[PET-MAD-S 1.6 (machine-learned potential)] orthorhombic Ga3AlPBi3 (Pmm2, #25): lowest optical phonon at the zone centre (negative if imaginary) = 43.01 cm⁻¹
[PET-OMat-S (machine-learned potential)] tetragonal Co5Cu4 (I4/mmm, #139): volume = 11.3 Å³ per atom
[MVS] monoclinic RhLiZnGa (Pm, #6), uniaxially strained by +2.25% along [001]: density of states within about 0.2 eV of the Fermi level = 0.266 states/eV per atom
[r2SCAN+D3(BJ)] CdI2-type zirconium(IV) selenide: volume = 25.5 Å³ per atom
[PET-OMAD-S (machine-learned potential)] monoclinic Hg2Cu2S3Te (Cm, #8): lowest optical phonon at the zone centre (negative if imaginary) = 30.52 cm⁻¹
[MS-PBEl] triclinic AlPTe2Se2 (P1, #1): computed band gap = 1.12 eV
[rSCAN] trigonal InAl2 (P-3m1, #164), -3% biaxial strain in (0001), no Poisson relaxation: density of states within about 0.2 eV of the Fermi level = 0.392 states/eV per atom, mean Fermi velocity = 13.29 10⁵ m/s
[G0W0+BSE] tetragonal SrInAlS4 (P4/nbm, #125), fixed SrGaAlS4 cell: refractive index at 589 nm with excitons = 2.330
[r2SCAN meta-GGA] Y4Ir7Pb6 (Im-3m), -0.5% uniaxial strain along [001]: density of states within about 0.4 eV of the Fermi level = 0.375 states/eV per atom, energy relative to the unstrained cell = 0.309 meV/atom, uniaxial stress, positive in tension = -0.981 GPa
[HSE06 hybrid DFT] trigonal ZrNb5C4 (P3m1, #156): formation energy = -0.53 eV per atom
[r2SCAN meta-GGA] HfInTe2 (R-3m): formation energy = -0.61 eV per atom
[WC] hexagonal Mg3La3IrPd2 (P-62m, #189): computed band gap = 0.00 eV
[r2SCAN+rVV10] tetragonal NaLi2CrO4 (I-42m, #121): net magnetic moment = 0.12 μB per atom
[PBEsol+D3(BJ)] rhombohedral CdBi2S4 (R-3m, #166), uniaxially strained by -1.5% along [1-100]: volume = 22.6 Å³ per atom
[BEEF-vdW] hexagonal Ti4HfSiN2 (P-6m2, #187): density of states within about 0.2 eV of the Fermi level = 0.679 states/eV per atom
[HSE06+D3] orthorhombic carbon dioxide (Pbcn, #60): computed band gap = 8.35 eV
[HSE06 hybrid DFT] hexagonal strontium monoxide (P63/mmc, #194), +2% biaxial strain in (11-20), no Poisson relaxation: onset of strong absorption (10 per μm) = 5.144 eV, reflectance at 589 nm = 8.915 %, refractive index at 589 nm = 1.851, extinction coefficient at 589 nm = 0.000, refractive index at 193 nm = 2.243, extinction coefficient at 193 nm = 0.417 [experiment: unstrained SrO (rock-salt, Fm-3m): refractive index = 1.87 (at 589 nm)]
[PET-OMat-S (machine-learned potential)] cubic WPbO4 (P213, #198): lowest optical phonon at the zone centre (negative if imaginary) = 43.65 cm⁻¹
[DFT (PBEsol)] LuPtC2 (P4/nmm): volume = 12.6 Å³ per atom
[PET-OMAD-S (machine-learned potential)] monoclinic Mg3Pb3Cu4In4 (Cm, #8), Cm ordering, 88% unlike pairs: energy relative to the C2/m order with 100% unlike pairs = -0.161 meV/atom
[DFT (PBEsol)] monoclinic Y2TaNbO8 (P2, #3): onset of strong absorption (10 per μm) = 4.281 eV, reflectance at 589 nm = 16.59 %, refractive index at 589 nm = 2.374, extinction coefficient at 589 nm = 0.000, refractive index at 193 nm = 2.486
[SevenNet-0 (machine-learned potential)] rhombohedral Ti2CoAl2 (R3m, #160): bulk modulus = 136 GPa
[WC] Li2TeF6 (P-31m), P-31m order with 33% unlike pairs (remark: doubtful: it includes the strain energy of another functional's geometry): energy relative to the P-31m order with 67% unlike pairs = 446.1 meV/atom
[vdW-DF3-opt2] tetragonal ordered AuCd0.5Zn0.5 (I4/mmm, #139) (remark: doubtful: it includes the strain energy of another functional's geometry): formation energy = -0.15 eV per atom
[HSE06 hybrid DFT] monoclinic CaAg2GeS3Se (P21, #4): mean distance from the Ca site to its 8 nearest neighbours = 3.072 Å
[r2SCAN meta-GGA] BaSr2Lu2O6 (I4/mmm): mean electron effective mass = 1.12 electron masses
[DFT (PBEsol)] GaAlBAs3 (Cm), on the lattice of GaAlBP3: elastic Debye temperature = 415.4 K
[DFT (PBEsol)] orthorhombic Y2Pt (Pnma, #62): volume = 24.2 Å³ per atom
[DFT (PBEsol)] monoclinic Mg5ZrTa3 (C2/c, #15): density of states within about 0.4 eV of the Fermi level = 0.602 states/eV per atom, energy relative to the Imm2 order = -0.175 meV/atom
[DFT (PBEsol)] Mg6Pd4ZnCdSi4 (Cm): formation energy = -0.43 eV per atom
[PET-OMat-S (machine-learned potential)] orthorhombic ZrIr2Si (Cmcm, #63): shear modulus (Hill average) = 94.07 GPa, Young's modulus (Hill average) = 247.4 GPa, Poisson's ratio (Hill average) = 0.315, longitudinal speed of sound in a polycrystal = 5.121 km/s, transverse speed of sound in a polycrystal = 2.661 km/s, elastic Debye temperature = 353.8 K
[DFT (PBEsol)] Hf3Pt2CoAl3 (P-62m): lowest optical phonon at the zone centre (negative if imaginary) = 99.50 cm⁻¹